Simulation summary

| Crystal | Symmetry | Functional | Result |
|---|---|---|---|
| LaInGe₂ | P4₂mc | DFT (r2SCAN) | ħω_p (intraband, unscreened) 2.74 eV; minimum unscreened plasma energy over polarizations 1.46 eV; lowest volume plasmon energy E_p 13.23 eV; solar-weighted absorptance of an optically thick sample 42 %; visible light transmission (VLT) through a 10 nm film 19 %; width of the hyperbolic frequency range 0.00 eV |
| Fr2AgScCl6 | Fm-3m | r2SCAN+rVV10 | mean atomic volume 28.4 Å³ per atom |
| Cu₁₀ZnAl₆ | P3̄1m | DFT (r2SCAN) | calculated energy gap 0.00 eV |
| C₂₅H₃₅NO₄ | P1 | r2SCAN+rVV10 | second-order elastic constant C45 -0.3 GPa; second-order elastic constant C46 0.2 GPa; second-order elastic constant C56 -0.1 GPa |